Formula & System & Functional & Remark & ΔE(singlet → triplet) excluding zero-point energy [eV] \\
\hline
gaseous Nb(OH)4⁻ & singlet, anion of: tetrahydroxoniobium & PBE0-D3(BJ)//ωB97X-D3(BJ) & - & 0.07 \\
gaseous Ta(O)Me2⁻ & singlet, anion of: dimethyloxotantalum & B2GP-PLYP-D3(BJ)//ωB97X-D3(BJ) & - & 0.56 \\
gaseous TaCl3(OH)⁻ & singlet, anion of: trichloro(hydroxo)tantalum & ωB97M-V//ωB97X-D3(BJ) & spin-contaminated & 0.20 \\